Simulation summary

At the r2SCAN+rVV10 level, the 119Sn Mössbauer spectrum of BiSnS$_2$Cl (space group C2/m, no. 12) shows an average Mössbauer isomer shift (IS) referenced to CaSnO$_3$ or SnO$_2$ of 4.07 mm/s. At the r2SCAN meta-GGA level, the 119Sn Mössbauer spectrum of CeNi$_2$Sn$_2$ (space group P4/nmm, no. 129) shows an average Mössbauer isomer shift (IS) referenced to CaSnO$_3$ or SnO$_2$ of 1.68 mm/s. According to r2SCAN meta-GGA, the 119Sn Mössbauer spectrum of Ni$_{15}$ZnSn$_4$ (space group P4/mmm, no. 123) has an average Mössbauer isomer shift (IS) referenced to CaSnO$_3$ or SnO$_2$ of 1.40 mm/s. According to r2SCAN meta-GGA, the 119Sn Mössbauer spectrum of Ca$_2$PtAu$_3$Sn$_4$ (space group P-4m2, no. 115) has an average Mössbauer isomer shift (IS) referenced to CaSnO$_3$ or SnO$_2$ of 1.92 mm/s. At the r2SCAN meta-GGA level, the 119Sn Mössbauer spectrum of Mg$_2$NiSn$_2$ (space group C2/m, no. 12) shows an average Mössbauer isomer shift (IS) referenced to CaSnO$_3$ or SnO$_2$ of 1.94 mm/s. According to r2SCAN meta-GGA, the 119Sn Mössbauer spectrum of SrPdSn3 (space group I4mm) has an average Mössbauer isomer shift (IS) referenced to CaSnO$_3$ or SnO$_2$ of 2.20 mm/s. According to r2SCAN meta-GGA, the 119Sn Mössbauer spectrum of Y$_{10}$Sn$_4$C$_3$ (space group I4/mmm, no. 139) has an average Mössbauer isomer shift (IS) referenced to CaSnO$_3$ or SnO$_2$ of 1.69 mm/s. According to r2SCAN meta-GGA, the 119Sn Mössbauer spectrum of CaTa$_6$Sn$_6$ (space group P6/mmm, no. 191) has an average Mössbauer isomer shift (IS) referenced to CaSnO$_3$ or SnO$_2$ of 1.72 mm/s. At the r2SCAN meta-GGA level, the 119Sn Mössbauer spectrum of Cu$_4$CdZnSn$_2$S$_8$ (space group P-42m, no. 111) shows an average Mössbauer isomer shift (IS) referenced to CaSnO$_3$ or SnO$_2$ of 1.63 mm/s. At the r2SCAN meta-GGA level, the 119Sn Mössbauer spectrum of Sr$_2$CdZn$_4$Sn$_3$ (space group P-4m2, no. 115) shows an average Mössbauer isomer shift (IS) referenced to CaSnO$_3$ or SnO$_2$ of 1.86 mm/s. According to r2SCAN meta-GGA, the 119Sn Mössbauer spectrum of La$_2$Rh$_3$Sn$_5$ (space group Ibam, no. 72) has an average Mössbauer isomer shift (IS) referenced to CaSnO$_3$ or SnO$_2$ of 1.80 mm/s. According to r2SCAN meta-GGA, the 119Sn Mössbauer spectrum of TaNi$_{12}$Sn$_3$ (space group P4/mmm, no. 123) has an average Mössbauer isomer shift (IS) referenced to CaSnO$_3$ or SnO$_2$ of 1.38 mm/s. According to r2SCAN meta-GGA, the 119Sn Mössbauer spectrum of Y7Ru6Sn23 (space group P-3m1) has an average Mössbauer isomer shift (IS) referenced to CaSnO$_3$ or SnO$_2$ of 2.11 mm/s. According to r2SCAN meta-GGA, the 119Sn Mössbauer spectrum of Y$_2$Pd$_4$GaSn$_3$ (space group P-4m2, no. 115) has an average Mössbauer isomer shift (IS) referenced to CaSnO$_3$ or SnO$_2$ of 1.62 mm/s. At the r2SCAN meta-GGA level, the 119Sn Mössbauer spectrum of Ca2MgSn9 (space group P4/mmm) shows an average Mössbauer isomer shift (IS) referenced to CaSnO$_3$ or SnO$_2$ of 2.65 mm/s. At the r2SCAN meta-GGA level, the 119Sn Mössbauer spectrum of La$_2$PdPtSn$_4$ (space group Pm, no. 6) shows an average Mössbauer isomer shift (IS) referenced to CaSnO$_3$ or SnO$_2$ of 1.84 mm/s. According to r2SCAN meta-GGA, the 119Sn Mössbauer spectrum of AgInSn (space group P1, no. 1) has an average Mössbauer isomer shift (IS) referenced to CaSnO$_3$ or SnO$_2$ of 2.59 mm/s. At the r2SCAN meta-GGA level, the 119Sn Mössbauer spectrum of HoZnSn2 (space group P4/nmm) shows an average Mössbauer isomer shift (IS) referenced to CaSnO$_3$ or SnO$_2$ of 2.12 mm/s. At the r2SCAN meta-GGA level, the 119Sn Mössbauer spectrum of SrNiSn$_3$ (space group Pmn2$_1$, no. 31) shows an average Mössbauer isomer shift (IS) referenced to CaSnO$_3$ or SnO$_2$ of 2.24 mm/s. According to r2SCAN meta-GGA, the 119Sn Mössbauer spectrum of Pd2Sn4Sb (space group R-3m) has an average Mössbauer isomer shift (IS) referenced to CaSnO$_3$ or SnO$_2$ of 2.33 mm/s. According to r2SCAN meta-GGA, the 119Sn Mössbauer spectrum of KPtSn$_3$ (space group I4mm, no. 107) has an average Mössbauer isomer shift (IS) referenced to CaSnO$_3$ or SnO$_2$ of 2.27 mm/s. According to r2SCAN+rVV10, the 119Sn Mössbauer spectrum of NaAgSn$_2$Cl$_6$ (space group R3, no. 146) has an average Mössbauer isomer shift (IS) referenced to CaSnO$_3$ or SnO$_2$ of 3.96 mm/s. According to r2SCAN meta-GGA, the 119Sn Mössbauer spectrum of Hf$_2$PdPtSn$_2$ (space group Pm, no. 6) has an average Mössbauer isomer shift (IS) referenced to CaSnO$_3$ or SnO$_2$ of 1.46 mm/s. According to r2SCAN+rVV10, the 119Sn Mössbauer spectrum of Sr14Sn3As12 (space group R3) has an average Mössbauer isomer shift (IS) referenced to CaSnO$_3$ or SnO$_2$ of 2.08 mm/s. According to r2SCAN meta-GGA, the 119Sn Mössbauer spectrum of Sr$_2$CaAu$_4$Sn$_3$ (space group P-4m2, no. 115) has an average Mössbauer isomer shift (IS) referenced to CaSnO$_3$ or SnO$_2$ of 1.86 mm/s. At the r2SCAN meta-GGA level, the 119Sn Mössbauer spectrum of Ca$_3$LaSn$_{12}$ (space group P4/mmm, no. 123) shows an average Mössbauer isomer shift (IS) referenced to CaSnO$_3$ or SnO$_2$ of 2.56 mm/s. At the r2SCAN+rVV10 level, the 119Sn Mössbauer spectrum of Sn3Se2S2 (space group C2/m) shows an average Mössbauer isomer shift (IS) referenced to CaSnO$_3$ or SnO$_2$ of 2.66 mm/s. At the r2SCAN+rVV10 level, the 119Sn Mössbauer spectrum of Sn$_5$SbSe$_4$ (space group I4/m, no. 87) shows an average Mössbauer isomer shift (IS) referenced to CaSnO$_3$ or SnO$_2$ of 3.38 mm/s. According to r2SCAN meta-GGA, the 119Sn Mössbauer spectrum of CoPt$_2$Sn$_4$ (space group R-3m, no. 166) has an average Mössbauer isomer shift (IS) referenced to CaSnO$_3$ or SnO$_2$ of 1.91 mm/s. At the r2SCAN meta-GGA level, the 119Sn Mössbauer spectrum of Ca$_2$PdSn$_3$ (space group Cm, no. 8) shows an average Mössbauer isomer shift (IS) referenced to CaSnO$_3$ or SnO$_2$ of 2.08 mm/s. At the r2SCAN meta-GGA level, the 119Sn Mössbauer spectrum of La$_4$YSn$_3$ (space group I4/mcm, no. 140) shows an average Mössbauer isomer shift (IS) referenced to CaSnO$_3$ or SnO$_2$ of 1.83 mm/s. According to r2SCAN meta-GGA, the 119Sn Mössbauer spectrum of Mg$_2$Sn$_9$O$_{13}$ (space group C2/m, no. 12) has an average Mössbauer isomer shift (IS) referenced to CaSnO$_3$ or SnO$_2$ of 1.92 mm/s.